First-principles data

crystal & symmetry & case & functional & Voigt–Reuss–Hill shear modulus [GPa] & Young's modulus (Voigt–Reuss–Hill average) [GPa] & elastic constant C11 [GPa] & elastic constant C12 [GPa] & elastic constant C13 [GPa] & elastic constant C33 [GPa] \\
\hline
LiBeP & P4/nmm, #129 & at the lattice parameters of LiBeAs & PET-OMat-S (machine-learned potential) & 33.09 & 77.99 & 120.9 & 0.06 & 10.82 & 81.94 \\
Na4CdTl3 & P-4m2, #115 & - & PET-OMAD-S (machine-learned potential) & 9.64 & 25.31 & 43.04 & 3.98 & 20.47 & 26.73 \\